Crystal  Space group  Method  Volume [A^3/atom]
I$_7$STa$_3$  P3m1  r2SCAN+D3  30.6
As$_4$Cd$_2$Sr$_3$  C2/m  r²SCAN  26.9